Simulation summary

r2SCAN on HSE06 geometries run on monoclinic HfO2 [P2_1/c, monoclinic], (H_i + Nb_Hf) complex, charge -1, spin 1/2, about C1 symmetry, nucleus: O with 3 Hf at 2.08 to 2.22 Å, 1 H at 2.14 Å and 1 Nb at 2.18 Å, 2.18 Å from the atom with the most spin finished: nuclear quadrupole coupling constant of ¹⁷O = -1.35 MHz, net unpaired spin inside the atomic Voronoi polyhedron = 0.026 electrons
harmonic transition-state theory on r2SCAN+rVV10//rev-vdW-DF2 run on Si3H8* dissociating into SiH3SiHSiH3* and H* on Ru/Si-terminated RuSi (CsCl type) (110) precovered with 2.1 trimethylenemethane per square nanometre, 0.97 nm² cell, tmm: trimethylenemethane (remark: the same calculation in rev-vdW-DF2 missed its lab check on clean surfaces' barriers; the barrier may be far too high, as the path may not begin at the reactant's lowest pose) finished: log₁₀ of the reaction probability per gas-surface collision at 300 °C, without blocking by the layer = 0.0